Calculated properties

When TiNi12Sn3 (P4/mmm) is calculated with r2SCAN, the first-neighbor distance r(Ni–Ni) is 2.51 angstrom, the nearest-neighbour bond length d(Ti–Ni) is 2.51 angstrom and the nearest-neighbour bond length d(Ni–Sn) is 2.59 angstrom. When RbZn4P3 (P4/mmm) is calculated with r2SCAN, the absolute value of the nuclear quadrupole coupling constant of zinc is 16.7 MHz and the highest-frequency Zn NQR line is 4.77 MHz. We ran r2SCAN+U on F2OV (P1) and found that its nearest-neighbour bond length d(V–O) is 1.61 angstrom and its nearest-neighbour bond length d(V–F) is 1.92 angstrom. When Al4AuCu3Y2 (P-4m2) is calculated with r2SCAN, the Drude plasma energy ħΩ_p is 5.57 eV, the square root of the mean-square Fermi velocity is 6.95 ×10⁵ m/s, the bulk resistivity × electron mean free path is 11.5 ×10⁻¹⁶ Ω m², the lowest free-carrier plasma energy is 4.80 eV, the highest plasma frequency ω_p in any direction is 5.92 eV and the product of resistivity and electron mean free path along the most favourable axis is 10.1 ×10⁻¹⁶ Ω m².